1. intermetallic SrAgBi (110) (F-43m), 12.5 Å film: r2SCAN+D3(BJ) surface energy γ 0.7 J m-2
2. intermetallic HfZr2Rh3 (001) (Immm), 14.9 Å film: LDA (remark: doubtful: it includes the strain energy of another functional's geometry) surface energy γ 1.9 J m-2
3. intermetallic Fe3PdNi6 (001) (P2_1/m), 8.2 Å film: HSE06 (remark: doubtful: it includes the strain energy of another functional's geometry) surface energy γ 1.6 J m-2
4. intermetallic Y5PdAl4 (110) (P4/mmm), 5.0 Å film: PBEsol surface energy γ 1.2 J m-2
5. palladium lead fluoride PdPbF6 (R-3m), (11-20) surface, 3.7 Å film: r2SCAN+rVV10 surface energy γ 0.4 J m-2
6. intermetallic MgLa2 (001) (Cmcm), 11.4 Å film: MACE-MPA-0 (machine-learned potential) (remark: doubtful: the cells may differ in a second way, such as a distortion that only some of them made, so their differences needn't come from the stated change) surface energy γ 0.6 J m-2
7. Zn5S2SeTe2 (11-20) (R3m), 8.1 Å film: HISS+SOC (remark: doubtful: it includes the strain energy of another functional's geometry) surface energy γ 0.3 J m-2
8. KNa2 (P63/mmc), (10-10) surface, 6.3 Å film: r²SCAN surface energy γ 0.2 J m-2
9. intermetallic TiNb2Mo3 (110) (Amm2), 7.8 Å film: vdW-DF3-opt2 (remark: doubtful: it includes the strain energy of another functional's geometry) surface energy γ 3.0 J m-2
10. TiIr5 (Cmmm), (010) surface, 11.6 Å film: HSE06 (remark: doubtful: it includes the strain energy of another functional's geometry) surface energy γ 3.0 J m-2
11. intermetallic Ru3CoNiAl5 (110) (P4mm), 6.3 Å film: LDA (remark: doubtful: it includes the strain energy of another functional's geometry) surface energy γ 2.6 J m-2
12. intermetallic Ag8Al (001) (I4/mmm), 6.1 Å film: HISS (remark: doubtful: it includes the strain energy of another functional's geometry) surface energy γ 0.9 J m-2
13. In3Se2S2 (010) (C2/m), 3.9 Å film: PET-OMat-S (machine-learned potential) surface energy γ 0.2 J m-2
14. V2ZnN (P63/mmc), (10-10) surface, 9.9 Å film: PET-MAD-S 1.6 (machine-learned potential) surface energy γ 2.6 J m-2
15. barium gallium silicide Ba3Ga4Si2 (C2/m), (110) surface, 8.1 Å film: PET-OMat-S (machine-learned potential) surface energy γ 0.7 J m-2
16. intermetallic Y3Zn2Al3 (110) (Cmcm), 8.1 Å film: PBEsol surface energy γ 1.5 J m-2